Calculated properties

Calculations on a (100) film of YInGaN3 (about 11 Å thick (on the ordered crystal's own axes)) with DFT-HSE06 yield a computed E_gap of 2.4 eV.

Calculations on Zr2AuAl2 [P4/mbm] with N12 yield a mean density of states in a window of roughly ±0.4 eV centred on EF of 0.443 states/eV per atom.

With DFT-PBEsol, we obtain for tetragonal Mg8LaAg4 [I4/mmm] a mean density of states in a window of roughly ±0.4 eV centred on EF of 0.517 states/eV per atom.

Calculations on a W-on-Cr substitution in quadruple perovskite YCr4Cu3O12 (1 in 8) with DFT-PBEsol yield a mean density of states in a window of roughly ±0.4 eV centred on EF of 0.319 states/eV per atom, a spin polarization ratio near the Fermi energy of 83.06 %, a total spin moment ms of the cell of 12 μ_B and a maximum local spin moment of 1.993 μ_B.

Calculations on cubic HgTl(110) surface [Pm-3m] (5.3 Å film) with HSE03+SOC yield a mean density of states in a window of roughly ±0.2 eV centred on EF of 0.575 states/eV per atom.

With DFT-r2SCAN, we obtain for monoclinic Nb2Al3(100) surface [C2/m] (10.4 Å film) an average nearest-neighbor distance of 2.706 angstrom, a slab thickness d between the centres of the outermost atoms of 9.337 angstrom and a minimum atomic pair distance r_min of 2.672 angstrom.

Calculations on monoclinic Mn3Ga2Al2 [C2/m] with DFT (LDA) (remark: doubtful: it includes the strain energy of another functional's geometry) yield a formation energy per atom of -0.1 eV per atom.

Calculations on a Mn-on-Cu substitution in L12 Au3Cu (12.5% Mn) with PBEsol+DMFT yield a largest local d moment surviving at long times in the paramagnet of 3.911 μ_B and a max. instantaneous d moment of 3.983 μ_B.

Calculations on tetragonal ordered Zr0.75Ti0.25N(100) surface [I4/mmm] (9.0 Å film) with DFT-HSE06 (remark: doubtful: it includes the strain energy of another functional's geometry) yield an E_surf of 1.5 J m-2.

With B3PW91, we obtain for tetragonal ordered Si0.5Ge0.25Sn0.25 [P-4m2] a computed width of the largest electronic gap close to EF of 1.126 eV and a computed electronic gap between occupied and empty levels of 1.126 eV.

Calculations on RbAlS2 [Ama2] with DFT-PBEsol yield a cell volume per atom of 31 Å^3/atom.

Calculations on Li2TeCl6 [P-31m] with HSE06+D3 yield a unit-cell parameter a of 6.415 angstrom, a cell parameter along the c axis of 6.057 angstrom, a calculated density of 2.724 g cm⁻³, an average nearest-neighbor distance of 2.545 angstrom and a mean layer spacing of 6.057 angstrom.

With SevenNet-l3i5 (machine-learned potential), we obtain for S substituting for P (site 4 of 4) in B3P2Sb [P3m1] (1 in 16) a ΔE_sub of 0.4 eV.

Calculations on Sc2Te3 [R-3] with DFT-r2SCAN yield a formation energy per atom of -1.5 eV per atom.

With BEEF-vdW, we obtain for trigonal Ba2Rh(11-20) surface [P-3m1] (8.8 Å film) a WF of 2.5 eV.

Calculations on a neutral Te vacancy (site 6 of 6) in a sheet of InGa2Te3 (36-atom cell) with r²SCAN-L yield an electron affinity of 4.1 eV.